Simulation summary

With DFT-PBEsol, we obtain for Cu2 Se2 Tl1 (I4/mmm, tetragonal) a density of states within about 0.2 eV of the Fermi level of 0.450 states/eV per atom, a Drude plasma energy (mean over directions) of 3.327 eV, a Drude plasma energy (in the basal plane) of 3.728 eV, a Drude plasma energy (along c) of 2.325 eV, a resistivity times mean free path, ρλ (mean over directions) of 20.67 10⁻¹⁶ Ω m² and a resistivity times mean free path, ρλ (in the basal plane) of 16.25 10⁻¹⁶ Ω m².
With DFT-PBE, we obtain for In3 Pt3 Sn2 (Pmm2, orthorhombic) a density of states within about 0.2 eV of the Fermi level of 0.341 states/eV per atom.
Calculations on a two-dimensional (2D) nanosheet of Te2 W1 (εyy = +4%, other strain components zero, y in-plane and ⊥ shortest lattice vector) with WC yield a density of states within about 0.2 eV of the Fermi level of 0.196 states/eV per atom, an energy relative to the unstrained cell of 21.21 meV/atom and a uniaxial stress, positive in tension of 4.396 N/m.
Calculations on face-centered cubic Ru with PBE+rVV10L yield a density of states within about 0.2 eV of the Fermi level of 1.090 states/eV per atom, a mean Fermi velocity of 6.736 10⁵ m/s, a shear modulus (Hill average) of 196.1 GPa, a Young's modulus (Hill average) of 488.3 GPa, an elastic constant C11 of 492.1 GPa and an elastic constant C12 of 233.2 GPa. Measurements on Ru (hcp, P63/mmc) find a shear modulus of 173 GPa and a Young's modulus of 414 GPa (293 K, static).
Calculations on ZnCdO2 (P4/mmm) with DFT-PBEsol (remark: doubtful) yield a density of states within about 0.2 eV of the Fermi level of 0.043 states/eV per atom.
With PBE+SOC, we obtain for TaRu3 (Pm-3m) a density of states within about 0.2 eV of the Fermi level of 1.096 states/eV per atom and a mean Fermi velocity of 4.835 10⁵ m/s.
Calculations on C1 Ge1 Si2 (P3m1, trigonal) (P = 12 GPa) with DFT-PBE yield a density of states within about 0.2 eV of the Fermi level of 0.197 states/eV per atom.
Calculations on Hf1 N2 Zr1 (P4/mmm, tetragonal) (under biaxial strain of -1% in the (001) plane) with DFT (LDA) yield a density of states within about 0.2 eV of the Fermi level of 0.295 states/eV per atom, a mean Fermi velocity of 10.43 10⁵ m/s, an energy relative to the unstrained cell of 5.554 meV/atom and a mean in-plane stress, positive in tension of -7.577 GPa.
With WC, we obtain for Ca7 La1 (P-6m2, hexagonal) (under biaxial strain of -2% in the (0001) plane) a density of states within about 0.2 eV of the Fermi level of 1.534 states/eV per atom, an energy relative to the unstrained cell of 5.590 meV/atom and a mean in-plane stress, positive in tension of -1.223 GPa.
Calculations on Ni2 Si1 V1 (Pmm2, orthorhombic) with RPBE yield a density of states within about 0.2 eV of the Fermi level of 0.748 states/eV per atom and a mean Fermi velocity of 2.618 10⁵ m/s.
Calculations on Cu1 La1 O3 Rb1 (Imm2, orthorhombic) with DFT-PBE yield a density of states within about 0.2 eV of the Fermi level of 0.154 states/eV per atom.
Calculations on C40 VSi2 (P6422, hexagonal) (uniaxial strain ∥ [11-20]: -1.5%) with DFT-PBE yield a density of states within about 0.2 eV of the Fermi level of 0.588 states/eV per atom, an energy relative to the unstrained cell of 3.302 meV/atom and a uniaxial stress, positive in tension of -5.526 GPa.
With DFT-r2SCAN, we obtain for K2 Mo1 O6 Ti1 (P4/mmm, tetragonal) (P = 15 GPa) a density of states within about 0.2 eV of the Fermi level of 0.088 states/eV per atom.
With LAK, we obtain for Hf3 N4 Zr1 (Pm-3m, cubic) a density of states within about 0.2 eV of the Fermi level of 0.311 states/eV per atom.
With DFT-PBE, we obtain for hcp Ta (P63/mmc) a density of states within about 0.2 eV of the Fermi level of 1.245 states/eV per atom.
With DFT-r2SCAN, we obtain for D023 TiAl3 (I4/mmm, tetragonal) a density of states within about 0.2 eV of the Fermi level of 0.319 states/eV per atom and a melting point of 1831 K. As measured, TiAl3 (D0_22, I4/mmm) has a melting point of 1673 K (incongruent, peritectic to liquid + TiAl).
Calculations on a two-dimensional (2D) nanosheet of Nb1 Se4 W1 (+0.5% in-plane biaxial strain) with DFT-PBE yield a density of states within about 0.2 eV of the Fermi level of 0.567 states/eV per atom.
With DFT-PBEsol, we obtain for hcp Al (P63/mmc) a density of states within about 0.2 eV of the Fermi level of 0.410 states/eV per atom.
With DFT-PBEsol, we obtain for Co1 Mn1 Ni6 (R-3m, rhombohedral) (P = 16 GPa) a density of states within about 0.2 eV of the Fermi level of 1.347 states/eV per atom, a spin polarisation near the Fermi level of -19.39 % and a largest spin moment on one atom of 2.862 μB.
With DFT-PBEsol, we obtain for Au1 In1 Ni1 Sn1 (P3m1, trigonal) a density of states within about 0.2 eV of the Fermi level of 0.503 states/eV per atom, a mean Fermi velocity of 7.618 10⁵ m/s, a Drude plasma energy (mean over directions) of 6.958 eV, a Drude plasma energy (in the basal plane) of 7.720 eV, a Drude plasma energy (along c) of 5.104 eV and a resistivity times mean free path, ρλ (mean over directions) of 9.112 10⁻¹⁶ Ω m².
Calculations on zinc-blende MnN (F-43m) (-2% biaxial strain in the (110) plane) with DFT-PBE (remark: doubtful) yield a density of states within about 0.2 eV of the Fermi level of 0.525 states/eV per atom.
Calculations on Au4 C3 (R-3m, rhombohedral) with PBE+D3(BJ) yield a density of states within about 0.2 eV of the Fermi level of 0.424 states/eV per atom.
With PW91, we obtain for high-temperature hexagonal CsCuCl3 a density of states within about 0.2 eV of the Fermi level of 0.824 states/eV per atom, a spin polarisation near the Fermi level of -97.98 % and a largest spin moment on one atom of 0.531 μB. Experimentally, CsCuCl3 (hexagonal, P6122) has an ordered moment of 0.58 μB (for Cu, 4.2 K).
Calculations on Mo (Im-3m) with DFT (LDA) yield a density of states within about 0.2 eV of the Fermi level of 0.639 states/eV per atom and a mean Fermi velocity of 7.813 10⁵ m/s.